Computed values

1. In on As's site near the interface of HfO2 on In-terminated InAs(001), 1.1 Å into the InAs from interface 2, the lower cation-terminated (001) face of InAs against HfO2, at a site bonded to 4 In: hybrid DFT (HSE06) (remark: one site in one model; a metastable level; includes a wider rearrangement of the stack; its depth differs with its charge; this method missed its lab check; includes rebonding) vertical trap level above E$_{V}$ of InAs, charge state +1 → 0 0.69 eV, relaxation energy after the vertical transition from charge +1 to 0 0.49 eV, vertical trap level above E$_{V}$ of InAs, charge state 0 → +1 -0.20 eV, relaxation energy after the vertical transition from charge 0 to +1 0.40 eV, ΔQ (+1/0) 43.4 amu^½ Å
2. the reaction SiH3CH3* → SiH2CH3* + H* on Si-terminated NbSi2(10-12) precovered with 5.2 I per nm², 1.53 nm² cell: r2SCAN+rVV10//rev-vdW-DF2 (remark: the same calculation in rev-vdW-DF2 missed its lab check on clean surfaces' barriers; the surface itself rearranges; an adsorbed state may be short-lived; the layer rearranges into a higher form than its reference, and a lower one may exist) activation energy from the adsorbed reactant 0.01 eV